defect chalcopyrite zinc aluminum selenide
functional: the RPA on two polymorphs
random-phase approximation (RPA) correction to the energy with respect to the initial structure: 0.0 meV atom⁻¹
energy above the starting polymorph (RPA): 0.0 meV atom⁻¹
RPA lowering of the energy relative to the starting structure: 0.0 meV atom⁻¹

rock salt rubidium fluoride in Fm-3m
functional: the RPA on two polymorphs
random-phase approximation (RPA) correction to the energy with respect to the initial structure: 0.0 meV atom⁻¹
energy above the starting polymorph (RPA): 0.0 meV atom⁻¹

berlinite (aluminium orthophosphate) in P3_121
functional: the RPA on two polymorphs
random-phase approximation (RPA) correction to the energy with respect to the initial structure: 0.0 meV atom⁻¹
energy above the starting polymorph (RPA): 0.0 meV atom⁻¹

KCN (potassium cyanide) in R3m
functional: the RPA on two polymorphs
random-phase approximation (RPA) correction to the energy with respect to the initial structure: 0.0 meV atom⁻¹
energy above the starting polymorph (RPA): 0.0 meV atom⁻¹